With r2SCAN+rVV10, we obtain for the reaction Si-Si + H2O → Si-OH + H-Si of one molecule with one Si-Si bond in hydrogenated a-Si containing 10 atomic percent hydrogen (represented by H₁₂Si₁₀₈) (at one 2.37 Å bond picked as typical, with the attacked Si bonded to 4 Si, and the leaving Si to 4 Si at angles of 90°, 96° and 116° to the bond, in the product) (remark: a learned potential made the glass) an interatomic distance between the attacked and leaving silicon atoms of 3.49 angstrom, a r(Si_attacked–O_molecule) of 1.71 angstrom, a distance of the transferred hydrogen atom from the molecule's oxygen atom of 3.70 angstrom and a r(leaving Si···transferred H) of 1.52 angstrom.